When LiAg2NbSe3S [Cm] is calculated with vdW-DF3-opt1, the mixing enthalpy with respect to P-42m LiAg₂NbSe₄ and P-42m LiAg₂NbS₄ is -2.365 meV per atom.